Calculated properties

monoclinic HgCN2 (mercury(II) cyanamide) [P21/c] ((010) plane strained biaxially by +1.5%) was studied in r2SCAN+rVV10, where its lowest Γ-point phonon frequency excluding acoustic modes (imaginary reported as negative) equals 30.40 cm⁻¹.

Within PBEsol, Cd2HgS2Te [P3m1] is found to have a lowest Γ-point phonon frequency excluding acoustic modes (imaginary reported as negative) of 21.29 cm⁻¹.